orthorhombic CoSnAl₂ (Cmcm) / PBEsol / lowest zone-centre optic mode frequency (negative when imaginary): 77.19 1/cm
cubic CrGa (Pm3̄m), +1.6% uniaxial strain along [111] / MS0 / net magnetic moment μ: 0.00 Bohr magnetons per atom
Nb2MnRu3 (P4/mmm) / PBEsol (remark: not the ground state) / ΔE_f: -0.14 eV atom⁻¹
orthorhombic Ag₂PtI₃Br (Amm2) / SCAN / computed VBM–CBM gap: 0.40 eV
tetragonal Fe₃Ni₅ (P4/mmm), on the lattice of Pt3Ni5 / r2SCAN / density of states within about 0.2 eV of the Fermi energy: 0.826 states/eV per atom / spin polarisation in the vicinity of the Fermi level: -69.82 % / maximum spin magnetic moment on a single atom: 3.311 μ_B
tetragonal MoNi₄Pd₂Zn (P4̄m2) / r2SCAN / volume: 12.5 Å³/atom
tetragonal Y₃CoZn₂ (P4/mmm), at 1 GPa / r2SCAN / volume: 21.3 Å³/atom
tetragonal TaRu / r2SCAN / reflectance at 589 nm: 49.38 % / optical constant n at 589 nm: 3.928 / extinction coefficient at 589 nm: 2.599 / optical constant n at 193 nm: 1.487